| compound | symmetry | method | hole effective mass (harmonic mean over directions) [m_0] |
|---|---|---|---|
| ordered Cs1.5K0.5S | P-4m2 | LDA | 2.020 |